Relaxed structures from a DFT study of interstitial H in amorphous In-W oxide (In:W = 14:1)

They can include metastable forms and reference structures, such as a clean host or a free molecule. Learned potentials proposed many of the starting structures, and made any amorphous part.

A periodic cell (HIn56O96W4, charge -1), relaxed in HSE06:
157
Lattice="12.7187 0 0 0 12.7187 0 0 0 12.7187" pbc="T T T"
O 8.593 5.13 0.024
In 5.163 1.422 0.091
In 12.169 8.189 0.333
In 12.476 11.441 0.279
O 9.257 11.988 0.325
In 7.521 6.929 0.493
O 6.47 12.293 0.63
O 5.731 7.949 0.655
In 9.411 9.792 0.664
In 2.308 7.019 0.755
In 3.249 11.082 0.825
In 7.647 3.48 1.01
O 3.066 8.986 0.98
O 3.463 0.578 1.097
In 4.49 4.64 1.084
O 9.707 1.848 1.164
O 0.054 3.174 1.194
O 11.781 0.379 1.419
In 1.881 2.156 1.411
O 10.391 8.075 1.361
H 0.221 10.029 1.389
O 6.418 5.281 1.482
O 5.629 2.755 1.629
O 0.515 6.911 1.815
W 9.871 0.177 1.877
O 10.64 5.125 2.018
O 7.734 10.146 2.047
O 2.944 3.749 2.098
O 3.721 6.362 2.137
O 10.447 10.995 2.134
O 5.088 10.479 2.228
In 4.495 8.321 2.344
W 6.538 11.549 2.281
O 8.009 7.32 2.534
O 8.193 0.069 2.702
O 2.491 11.33 2.785
In 12.45 4.501 2.865
O 7.895 3.189 3.067
In 10.038 6.899 3.131
O 5.601 0.194 3.152
O 1.504 1.325 3.244
In 3.41 0.332 3.43
In 6.713 5.846 3.481
O 10.379 0.461 3.677
In 6.001 2.393 3.661
In 11.149 10.256 3.903
In 12.385 1.069 4.024
O 11.499 3.01 4.015
In 0.895 7.17 3.997
O 5.725 7.758 3.973
In 7.604 8.927 4.021
O 1.331 5.099 4.093
O 3.922 2.214 4.231
In 3.201 4.221 4.17
O 2.757 8.499 4.167
O 0.051 9.033 4.193
In 9.524 3.615 4.258
O 11.631 6.17 4.318
O 9.762 8.71 4.303
In 1.605 10.389 4.344
O 7.142 11.052 4.279
O 8.608 5.562 4.425
O 5.474 4.471 4.5
O 12.589 11.732 4.538
In 8.769 12.551 4.957
O 3.818 12.268 5.431
O 6.08 1.48 5.536
O 8.967 1.968 5.61
In 4.174 8.088 5.625
O 10.114 11.046 5.604
O 3.559 5.838 5.82
In 5.818 11.723 5.883
O 7.893 8.039 6.001
O 5.454 9.702 6.109
O 12.428 1.233 6.207
In 4.072 1.673 6.316
O 2.663 3.37 6.329
O 10.167 4.295 6.299
O 0.711 6.953 6.341
In 11.695 5.709 6.416
In 8.543 6.006 6.482
O 1.342 10.726 6.484
In 9.745 9.102 6.589
O 7.598 12.493 6.64
In 5.26 4.95 6.728
In 12 11.735 6.73
In 10.671 2.272 6.833
In 7.296 2.287 6.983
In 1.925 5.28 7.009
O 7.267 4.517 7.102
O 10.212 7.03 7.205
O 5.304 7.184 7.176
In 1.211 2.164 7.348
O 0.207 4.055 7.38
In 0.893 8.804 7.368
O 3.016 8.829 7.415
O 11.627 9.683 7.435
In 3.074 11.414 7.425
O 2.689 0.795 7.635
In 6.64 8.815 7.573
O 10.424 0.246 7.658
O 5.244 2.889 7.674
O 5.053 11.833 7.943
O 8.334 10.024 7.962
In 8.516 12.21 8.425
O 7.681 6.92 8.561
In 3.904 7.398 8.738
O 7.935 1.596 8.815
O 2.205 6.256 8.815
O 10.652 2.707 8.853
O 5.288 5.513 9.028
O 11.984 5.855 8.971
O 12.598 11.798 9.04
O 0.512 1.845 9.341
In 10.196 6.708 9.433
O 0.657 8.862 9.503
O 3.223 3.457 9.626
In 12.254 3.82 9.552
O 2.782 11.339 9.569
In 11.143 0.557 9.677
In 5.246 2.631 9.746
W 6.978 5.654 9.674
O 6.196 9.293 9.672
In 11.518 10.045 9.731
O 8.918 5.119 9.772
O 9.994 8.637 9.778
O 9.864 11.427 9.919
In 5.104 11.64 9.993
In 8.953 3.009 10.111
O 6.921 3.808 10.108
In 1.378 0.061 10.238
In 0.68 6.771 10.248
In 8.283 9.759 10.153
O 7.26 11.755 10.266
O 3.721 8.166 10.595
O 4.917 0.889 10.754
O 1.056 4.664 10.807
In 2.285 9.64 10.85
O 9.761 1.359 11.092
O 6.668 6.558 11.139
W 2.645 3.822 11.259
O 11.076 3.679 11.414
O 12.374 0.401 11.532
O 11.493 6.735 11.557
In 5.458 8.817 11.597
In 8.058 0.286 11.693
O 4.45 10.663 11.76
O 4.447 3.393 11.939
O 1.242 7.947 11.902
O 1.973 2.314 11.95
O 11.366 9.952 11.993
O 1.66 11.304 12.035
O 8.05 8.902 12.079
O 7.204 2.073 12.224
O 3.011 5.368 12.272
In 11.521 2.028 12.633
In 10.641 5.261 12.692

A periodic cell (HIn56O96W4, charge +1), relaxed in r2SCAN:
157
Lattice="12.7187 0 0 0 12.7187 0 0 0 12.7187" pbc="T T T"
In 10.755 5.16 0.005
In 12.399 11.625 0.103
In 5.135 1.259 0.181
In 12.167 8.03 0.273
O 9.211 12.034 0.363
In 7.519 7.141 0.454
In 2.384 6.82 0.716
O 5.663 7.978 0.719
In 9.514 9.855 0.702
In 4.767 4.625 0.8
O 6.383 12.285 0.842
In 7.796 3.278 0.955
In 3.244 10.983 0.998
O 9.67 1.909 1.204
O 0.082 3.25 1.196
O 6.716 5.282 1.234
O 2.965 8.84 1.153
O 3.468 0.536 1.255
O 11.793 0.505 1.284
In 1.924 2.178 1.364
O 10.508 8.149 1.44
O 5.76 2.714 1.58
O 3.047 3.835 1.711
O 0.553 6.649 1.78
W 9.879 0.252 1.878
O 10.557 5.139 2.048
O 10.691 11.076 2.034
O 7.81 10.187 2.121
O 3.889 6.242 2.172
O 5.113 10.455 2.437
W 6.567 11.532 2.441
O 8.083 7.373 2.464
In 4.459 8.304 2.463
O 8.245 0.06 2.806
In 12.481 4.563 2.863
O 2.605 11.319 2.968
O 7.932 3.299 3.078
O 1.515 1.348 3.21
In 10.098 6.948 3.167
In 6.853 5.843 3.333
O 5.696 0.225 3.489
In 3.415 0.408 3.551
In 3.402 4.703 3.626
O 10.455 0.51 3.658
In 6.048 2.476 3.684
O 0.075 9.085 3.749
In 11.139 10.322 3.904
In 12.427 1.131 4.05
O 3.816 2.489 4.002
In 0.884 7.197 3.971
O 5.784 7.776 4.01
In 7.657 8.913 4.025
O 11.539 3.083 4.071
O 5.502 4.566 4.189
O 1.44 5.106 4.15
O 2.778 8.419 4.209
In 9.559 3.743 4.279
O 11.684 6.169 4.31
O 9.806 8.744 4.33
In 1.588 10.345 4.392
O 7.21 10.997 4.424
O 8.633 5.704 4.484
O 12.603 11.748 4.583
H 3.561 2.557 4.955
In 8.825 12.678 5.022
O 8.985 2.067 5.638
O 10.085 11.115 5.618
O 3.848 12.566 5.611
O 3.705 5.733 5.732
In 4.202 8.004 5.658
O 5.854 2.31 5.765
In 5.796 11.768 5.791
O 7.842 8.183 6.035
O 12.478 1.269 6.212
O 0.722 7.041 6.243
O 10.149 4.404 6.323
O 5.103 9.9 6.324
O 3.086 3.132 6.531
In 5.163 4.335 6.479
In 11.682 5.816 6.464
O 1.387 10.665 6.485
O 7.436 0.091 6.611
In 8.442 6.099 6.585
In 9.703 9.179 6.621
In 1.974 5.265 6.735
In 12.037 11.791 6.738
In 10.754 2.407 6.809
In 4.273 1.317 7.214
In 7.423 2.354 7.186
O 0.305 4.073 7.193
O 7.147 4.579 7.194
O 10.182 7.139 7.206
O 5.311 7.263 7.208
In 1.328 2.179 7.277
In 0.859 8.783 7.441
O 11.611 9.732 7.433
O 2.974 8.805 7.528
In 3.234 11.021 7.462
O 10.361 0.337 7.598
In 6.551 8.89 7.601
O 2.448 0.546 7.954
O 8.237 10.166 7.972
O 5.024 12.089 8.019
O 5.462 2.663 8.217
In 8.478 12.266 8.389
O 2.181 6.2 8.614
O 7.641 7.1 8.556
In 3.921 7.266 8.748
O 10.658 2.847 8.839
O 12.066 5.952 8.857
O 12.583 11.864 8.927
O 7.957 1.568 9.118
O 0.449 1.953 9.207
O 5.293 5.597 9.189
In 12.407 3.926 9.443
O 3.096 3.38 9.517
In 10.301 6.857 9.464
In 11.21 0.742 9.572
O 9.013 5.295 9.558
O 0.585 8.883 9.573
O 2.81 11.179 9.648
W 7.01 5.744 9.661
O 6.043 9.372 9.732
In 11.501 10.175 9.719
O 9.961 8.805 9.762
In 1.531 0.182 9.878
O 9.863 11.648 10.019
In 5.061 11.534 10.113
In 5.922 2.307 10.191
O 7.142 3.975 10.213
In 0.831 6.762 10.17
In 8.174 9.765 10.181
O 7.229 11.712 10.282
In 9.229 3.341 10.409
O 3.569 8.053 10.601
O 1.186 4.756 10.846
O 4.759 0.72 10.889
In 2.218 9.61 10.977
O 10.02 1.506 11.2
W 2.779 3.787 11.162
O 6.818 6.68 11.18
O 11.379 3.76 11.316
In 8.361 0.277 11.434
O 12.61 0.435 11.362
O 11.372 6.718 11.504
In 5.272 8.683 11.604
O 4.603 3.301 11.785
O 2.031 2.311 11.9
O 1.233 7.835 11.947
O 4.34 10.547 11.903
O 7.143 1.861 12.056
O 3.33 5.447 12.092
O 8.153 8.941 12.146
O 11.445 9.947 12.085
O 8.885 4.392 12.326
O 1.574 11.005 12.42
In 11.708 2.081 12.522

A periodic cell (HIn56O96W4, charge +1), relaxed in HSE06:
157
Lattice="12.7187 0 0 0 12.7187 0 0 0 12.7187" pbc="T T T"
In 12.4 11.632 0.041
In 5.139 1.252 0.19
In 12.144 8.021 0.272
O 9.196 12.038 0.377
In 7.505 7.224 0.505
In 2.384 6.882 0.703
O 5.635 7.985 0.701
In 9.518 9.879 0.719
In 4.773 4.654 0.801
O 6.395 12.295 0.869
In 7.786 3.268 0.952
In 3.235 11.002 1.005
O 3.003 8.869 1.15
O 11.757 0.471 1.229
O 9.641 1.883 1.228
O 0.092 3.205 1.209
O 6.721 5.302 1.228
O 3.473 0.54 1.264
In 1.944 2.186 1.387
O 10.489 8.169 1.437
O 5.779 2.709 1.564
O 3.099 3.811 1.715
O 0.562 6.75 1.754
W 9.875 0.242 1.89
O 10.6 5.202 1.971
O 7.795 10.182 2.138
O 10.659 11.079 2.07
O 3.867 6.259 2.155
O 5.119 10.458 2.435
O 8.079 7.362 2.493
In 4.459 8.303 2.478
W 6.563 11.527 2.452
O 8.253 0.032 2.836
In 12.45 4.557 2.829
O 2.617 11.311 2.988
O 7.912 3.328 3.082
O 1.503 1.31 3.203
In 10.106 6.955 3.154
In 6.885 5.794 3.327
O 5.696 0.227 3.475
In 3.417 0.398 3.562
In 3.378 4.717 3.599
O 10.463 0.513 3.651
In 6.026 2.465 3.659
O 0.07 9.086 3.817
In 11.134 10.318 3.917
O 3.797 2.479 4.004
O 11.507 3.084 4.015
O 1.416 5.125 4.035
In 0.88 7.198 3.954
O 5.779 7.766 4.012
In 7.646 8.903 4.039
In 12.422 1.144 4.059
O 5.474 4.564 4.144
O 2.782 8.415 4.239
In 9.539 3.704 4.307
O 11.68 6.173 4.293
O 9.796 8.74 4.332
In 1.583 10.35 4.4
O 7.177 10.978 4.428
O 8.652 5.679 4.482
O 12.588 11.753 4.609
H 3.547 2.552 4.955
In 8.812 12.658 5.018
O 8.976 2.035 5.646
O 10.066 11.104 5.611
O 3.878 12.546 5.61
O 5.856 2.297 5.736
O 3.681 5.704 5.731
In 4.213 8.003 5.675
In 5.796 11.729 5.817
O 7.842 8.163 6.04
O 12.462 1.302 6.204
O 10.176 4.362 6.321
O 0.723 7.023 6.254
In 5.153 4.29 6.382
In 11.689 5.789 6.43
O 5.13 9.869 6.359
O 3.111 3.095 6.531
O 1.391 10.653 6.484
O 7.43 0.061 6.612
In 8.434 6.078 6.574
In 9.697 9.158 6.61
In 12.024 11.781 6.732
In 10.72 2.366 6.833
In 2.004 5.323 6.832
O 7.116 4.552 7.093
In 4.26 1.296 7.202
In 1.326 2.195 7.246
In 7.396 2.337 7.183
O 0.362 4.109 7.195
O 10.184 7.104 7.179
O 5.28 7.262 7.247
In 0.857 8.779 7.428
O 11.601 9.719 7.412
In 3.217 11.01 7.485
O 10.371 0.31 7.6
O 2.965 8.821 7.554
In 6.569 8.856 7.623
O 2.427 0.541 7.911
O 8.243 10.147 7.976
O 4.987 12.068 8.038
O 5.472 2.598 8.214
In 8.481 12.257 8.387
O 7.666 7.054 8.536
O 2.205 6.261 8.673
O 10.686 2.817 8.847
In 3.937 7.325 8.812
O 12.071 5.935 8.864
O 12.56 11.853 8.911
O 8.016 1.573 9.075
O 0.469 1.961 9.174
In 12.414 3.914 9.446
O 5.332 5.725 9.364
In 10.304 6.841 9.429
O 3.127 3.417 9.549
In 11.204 0.721 9.572
O 9.054 5.263 9.561
O 0.558 8.886 9.553
W 7.068 5.761 9.715
In 11.474 10.153 9.681
O 2.784 11.201 9.665
In 1.508 0.185 9.815
O 9.951 8.775 9.766
O 6.082 9.349 9.764
O 9.862 11.615 10.002
O 7.151 3.966 10.146
In 5.061 11.589 10.122
In 5.873 2.361 10.208
In 0.793 6.763 10.184
In 8.188 9.777 10.194
O 7.235 11.73 10.269
In 9.22 3.286 10.373
O 3.582 8.153 10.637
O 1.187 4.762 10.831
O 4.756 0.759 10.901
In 2.158 9.627 10.956
O 10.025 1.47 11.196
W 2.781 3.823 11.179
O 7.055 6.656 11.236
O 12.635 0.446 11.329
O 11.402 3.73 11.314
In 8.346 0.276 11.452
O 11.369 6.717 11.496
In 5.262 8.802 11.645
O 4.613 3.352 11.793
O 2.054 2.361 11.928
O 1.211 7.855 11.928
O 4.386 10.656 11.928
O 7.128 1.856 12.034
O 3.303 5.467 12.117
O 11.442 9.95 12.093
O 8.137 9.013 12.174
O 8.901 4.277 12.297
O 1.568 10.978 12.441
In 11.718 2.071 12.516
In 10.713 5.149 12.656
